Calculated properties

SOGGA gives the HfZr<sub>4</sub>Zn<sub>5</sub>(110) surface (space group P4/mmm, tetragonal) (7.0 Å thick layer) (remark: doubtful: it includes the strain energy of another functional's geometry) an E<sub>surf</sub> of 1.98 J m⁻².

r2SCAN+rVV10 gives Mn<sub>2</sub>NiO<sub>8</sub> (space group P-3, trigonal) a heat of formation of -1.19 eV per atom.